DFT results

Compound	Symmetry	Functional	Volume [Å³ per atom]
Ba3Ti2SnO9	Cmmm	r2SCAN meta-GGA	13.2